1. polar Pca2₁ Hf0.5Zr0.5O2 containing Al on 6.25% of cation sites together with compensating O-site vacancies on 1.56% of O sites, (001) layer biaxially strained by +1%, one Hf15Zr15Al2O63 quasirandom cell, no configurational averaging: DFT-r2SCAN (remark: not checked against measurements) orientationally averaged static dielectric constant, clamped cell 26.8, static relative permittivity ε_r along the film normal at constant strain 30.3, orientationally averaged ε_∞ 4.75, static dielectric tensor component ε_11 at fixed strain, with 1 along the long axis a 20.9, static dielectric constant along b at fixed strain 29.4, static relative permittivity ε_r along the polar c-axis at constant strain 30.3
2. rutile TiO2 supercell (8 formula units) with 1 Ga and 1 Ta substituting for Ti atoms, single-domain Cm phase, lowest-energy configuration sampled, clamped at its stress-free lattice, 0 K, parent rutile axes ordered a ≤ b: DFT-PBEsol (remark: the same calculation in r2SCAN+rVV10 missed its lab check; the cell is polar, so this may be a frozen ferroelectric's response; undoped rutile TiO2 comes out much too soft) avg. static dielectric constant κ 155, static relative permittivity along the a axis 171, ε_b(0) 171, ε_c(0) 122
3. anatase TiO2:Sc,Sb (1 Sc and 1 Sb at Ti sites, 8-formula-unit cell), T = 0 K, single domain, strain fixed at the zero-stress geometry, most favorable configuration found, SG Cm, ideal anatase cell axes, a ≤ b: r2SCAN+rVV10 with PBEsol's Born charges and ε∞ (remark: this method missed its lab check; a very soft mode makes the permittivity uncertain along one axis; functionals disagree over twofold along one direction; the cell is polar, so this may be a frozen ferroelectric's response) avg. static dielectric constant κ 74.2, static relative permittivity along the a axis 137, ε_b(0) 64.0, ε_c(0) 21.3
4. polar orthorhombic ZrO2 (space group Pca2_1) with 12.5% of the cations replaced by Y and 12.5% by Nb, zero external stress, random alloy modelled by one Zr24Y4Nb4O64 SQS: DFT (LDA) orientationally averaged static dielectric constant, clamped cell 26.4, static dielectric tensor component ε_11 at fixed strain, with 1 along the long axis a 22.7, static dielectric constant along b at fixed strain 28.8, static relative permittivity ε_r along the polar c-axis at constant strain 27.8
5. polar orthorhombic HfO2 (space group Pca2_1) with 6.25% of the cations replaced by Lu and 6.25% by Nb, zero external stress, random alloy modelled by one Hf28Lu2Nb2O64 SQS: DFT-PBEsol orientationally averaged static dielectric constant, clamped cell 23.3, static dielectric tensor component ε_11 at fixed strain, with 1 along the long axis a 20.8, static dielectric constant along b at fixed strain 25.9, static relative permittivity ε_r along the polar c-axis at constant strain 23.1
6. polar Pca2₁ HfO2 containing Mg on 3.12% of cation sites together with compensating O-site vacancies on 1.56% of O sites, (111) layer biaxially strained by -1%, one Hf31MgO63 quasirandom cell, no configurational averaging: DFT-PBEsol (remark: not checked against measurements) orientationally averaged static dielectric constant, clamped cell 21.5, static relative permittivity ε_r along the film normal at constant strain 22.5, orientationally averaged ε_∞ 5.06, static dielectric tensor component ε_11 at fixed strain, with 1 along the long axis a 19.2, static dielectric constant along b at fixed strain 23.1, static relative permittivity ε_r along the polar c-axis at constant strain 22.1
7. tetragonal P42/nmc ZrO2 with Y and Ta substituting 6.25% and 6.25% of the cations, respectively, on a (001) polar-phase template at 0% epitaxial strain, in its own energetically favored orientation, one Zr28Y2Ta2O64 quasirandom configuration: DFT-PBEsol (remark: the same calculation in r2SCAN+rVV10 missed its lab check) orientationally averaged static dielectric constant, clamped cell 59.3, static ε^S_33 in the film frame, with the fourfold axis in the film plane 86.3, smallest principal static relative permittivity, strain-clamped 20.8, second-largest principal static permittivity at constant strain 66.1, largest principal static dielectric constant at fixed strain 91.1
8. perovskite-phase KNbO3, (001) film at +1% biaxial strain, space group Amm2, pseudocubic axes a ≤ b, single domain at 0 K and fixed strain: DFT-PBEsol (remark: the same calculation in r2SCAN+rVV10 missed its lab check; functionals disagree over twofold along one direction; the cell is polar, so this may be a frozen ferroelectric's response) avg. static dielectric constant κ 144, total (electronic + ionic) out-of-plane dielectric constant 380, static relative permittivity along the a axis 26.5, ε_b(0) 26.5, ε_c(0) 380
9. HfO2:Ta,N (P21/c monoclinic) with 12.5% cation-site Ta and 6.25% anion-site N, zero external stress, random alloy modelled by one Hf28Ta4O60N4 SQS: DFT-PBEsol orientationally averaged static dielectric constant, clamped cell 19.7, smallest principal static relative permittivity, strain-clamped 16.0, second-largest principal static permittivity at constant strain 21.3, largest principal static dielectric constant at fixed strain 21.9
10. polar Pca2₁ HfO2 containing Sc on 12.5% of cation sites together with compensating O-site vacancies on 3.12% of O sites, (001) layer biaxially strained by -2%, one Hf28Sc4O62 quasirandom cell, no configurational averaging: DFT-PBEsol (remark: not checked against measurements) orientationally averaged static dielectric constant, clamped cell 21.4, static relative permittivity ε_r along the film normal at constant strain 24.0, orientationally averaged ε_∞ 5.09, static dielectric tensor component ε_11 at fixed strain, with 1 along the long axis a 18.9, static dielectric constant along b at fixed strain 21.3, static relative permittivity ε_r along the polar c-axis at constant strain 24.0
11. (Al + Cl)-doped rutile TiO2 (8-f.u. cell, 2 Ti replaced with Al, 2 O replaced with Cl), single-domain Cm phase, lowest-energy configuration sampled, clamped at its stress-free lattice, 0 K, parent rutile axes ordered a ≤ b: r2SCAN+rVV10 with PBEsol's Born charges and ε∞ (remark: this method missed its lab check; the cell is polar, so this may be a frozen ferroelectric's response; undoped rutile TiO2 comes out much too soft) avg. static dielectric constant κ 31.5, static relative permittivity along the a axis 25.9, ε_b(0) 25.9, ε_c(0) 42.9
12. monoclinic ZrO2, space group P21/c, doped with iron (18.8% of cation sites) and containing 4.69% compensating oxygen vacancies, zero external stress, random alloy modelled by one Zr26Fe6O61 SQS: DFT-PBEsol (remark: the gap is narrow, which makes responses unsure; an electronic state is unsure) orientationally averaged static dielectric constant, clamped cell 21.4, smallest principal static relative permittivity, strain-clamped 18.3, second-largest principal static permittivity at constant strain 22.6, largest principal static dielectric constant at fixed strain 23.4